{"formula": "non-crystalline InGaZnO4", "case": "H atom (of a hydroxyl; nearest O at 0.987 and 1.77 Å; its O has Ga at 1.89 Å (which has 4 O), In at 2.25 Å (6 O)) at interstitial H (charge -1; as a hydroxyl; nearest metals Ga at 2.5 Å, Ga at 2.7 Å, In at 2.8 Å, Ga at 3.2 Å and Zn at 3.2 Å)", "xc": "LAK on r²SCAN geometries", "remark": "such values missed their lab check, which had only other elements; a learned potential made the glass; it may ionize in a larger cell; metals trap two of the electrons, and in HSE06 such forms are almost never as stable as charge +1; includes a lasting rearrangement of the glass", "quadrupole coupling C_Q of ²H [MHz]": 0.227, "field-gradient asymmetry η": 0.06}